Relaxed structures from a DFT study of the gas-phase protolysis NbBr5 + (CH3)2NNH2 → Nb(CH3N(CH3)NH)Br4 + HBr

They can include metastable forms and fragments. Learned potentials proposed many of the starting structures.

A free molecule (4 Br, 2 C, 7 H, 2 N and 1 Nb atoms, singlet), relaxed in ωB97X-D3(BJ):
16
pbc="F F F"
Nb -1.585 -0.001 0.695
Br -3.028 0.011 -1.317
Br -2.996 1.839 1.554
Br -1.373 -2.48 0.29
Br -1.088 -0.54 3.061
C 1.58 -0.357 0.614
H 1.709 -1.438 0.47
H 1.394 -0.155 1.674
H 2.48 0.18 0.271
N 0.414 0.077 -0.172
C 0.595 -0.095 -1.622
H 1.496 0.449 -1.952
H 0.704 -1.167 -1.832
H -0.291 0.285 -2.142
N -0.218 1.239 0.243
H 0.205 2.154 0.165

The reactants' complex (5 Br, 2 C, 8 H, 2 N and 1 Nb atoms, singlet), relaxed in ωB97X-D3(BJ):
18
pbc="F F F"
Nb 1.277 1.55 1.317
Br 2.494 -0.467 2.083
Br -0.277 1.25 3.25
Br 2.444 1.384 -0.816
Br 2.651 3.2 2.372
Br -0.396 3.058 0.303
C -0.766 -2.078 -0.638
H -0.293 -2.7 0.136
H -0.642 -2.585 -1.605
H -1.851 -1.987 -0.419
N -0.098 -0.783 -0.703
C -0.665 0.06 -1.746
H -1.745 0.259 -1.578
H -0.134 1.017 -1.788
H -0.545 -0.453 -2.709
N -0.221 -0.12 0.559
H -0.051 -0.82 1.276
H -1.18 0.215 0.706
